Simulation summary

monoclinic Cs₃TeI (P2₁/m) by r2SCAN+rVV10 => magnetization M 0.00 μB per atom
CaNb3O3 (Pm-3m) by r²SCAN => magnetization M 0.00 μB per atom